First-principles data

DFT (r2SCAN) predicts that orthorhombic CoGeNb (Pnma) has a mass density of 8.89 g/cm^3, a formation energy with respect to competing phases of 93 meV per atom, an E_coh of 5.43 eV/atom and a density of states at the Fermi level of 0.32 per eV per atom. r²SCAN+U predicts that monoclinic Cr4K2O13 (Pc) has a modulus of rigidity of 8 GPa and an elastic modulus (E) of 21 GPa. r²SCAN+rVV10 gives monoclinic Ag2CdSe2SiTe2 (C2) a mass density of 5.73 g/cm^3 and an E_coh of 3.15 eV/atom. DFT (r2SCAN) predicts that interstitial N in cubic ordered Sn0.125Ge0.875 (P-43m) (remark: with the framework broken) has a single-atom nitrogen binding energy in the host of -1.88 eV. DFT (r2SCAN) gives cubic O7V2Zr (Pa-3) a modulus of rigidity of 32 GPa and an elastic modulus (E) of 84 GPa. a fit to the RPA's screening (on r²SCAN's bands) predicts that Ag2CdSiTeSe3 (Cm) has an inverse range of the dielectric screening of 1.20 Å⁻¹. r²SCAN+rVV10 gives trigonal C6FeN6Sn2 (P-3) a modulus of rigidity of 18 GPa and an elastic modulus (E) of 42 GPa. r²SCAN+rVV10 predicts that orthorhombic CrMgO4 (Cmcm) has a modulus of rigidity of 50 GPa and an elastic modulus (E) of 122 GPa. hybrid DFT (HSE06) predicts that tetragonal ordered InSb0.5P0.5 (P-4m2) has a calculated minimum direct band gap of 0.39 eV. r²SCAN+rVV10 gives Ag8ZnIn24P16Te16 (Cm) (no spin) a calculated electronic band gap of 0.20 eV. DFT (r2SCAN) predicts that the (011) orthorhombic La5RhSb2 surface (Pnma) (remark: on (011), O next to La, H to La and Rh, at a higher saddle than the lowest, with the bond at 1.19 Å) has a r2SCAN transition-state energy for H2O dissociation of -0.772 eV. DFT (r2SCAN) gives the (110) cubic Hf2OsRu surface (Fm-3m) a work function Φ of 4.44 eV.